DFT results

Crystal & Space group & Case & Method & Remark & Electron work function [eV] & measured \\
\hline
rock-salt NbC & Fm-3m & (001) surface, 9.0 Å film & r2SCAN meta-GGA & - & 3.55 & NbC (Fm-3m): work function = 3.8 eV \\
bcc Cr & - & (111) facet, slab thickness = 7.3 Å & DFT (PBEsol) & - & 4.30 & Cr (α, bcc, Im-3m): work function = 4.5 eV \\
LuY & R-3m & (10-10) surface, 4.0 Å film & DFT (PBE) & - & 2.96 & - \\
B27 SiTi & - & (100) facet, slab thickness = 12.9 Å & BLYP & - & 2.52 & - \\
HfN$_{3}$TiV & P3m1, no. 156 & (11$\bar{2}$0) facet, slab thickness = 4.6 Å & DFT (PBE) & doubtful & 3.50 & - \\
Lu2Pd2In & P4/mbm & (100) surface, 7.5 Å film & DFT (PBE) & - & 3.21 & - \\
CuO & P4$_{2}$/mmc, no. 131 & (101) facet, slab thickness = 5.1 Å & DFT (PBE) & - & 5.62 & CuO (C2/c): work function = 5.34 eV (photoemission) \\
beta-BMo & - & (001) facet, slab thickness = 9.2 Å & r2SCAN meta-GGA & - & 4.26 & - \\